Computed values

compound; symmetry; functional; remark; energy relative to the composition-weighted average of BaSrAg₂Sb₂ and BaSrAg₂As₂ in their P-3m1 forms [meV/atom]
BaSrAg2SbAs; C2/m; OFR2; doubtful: it includes the strain energy of another functional's geometry; 9.444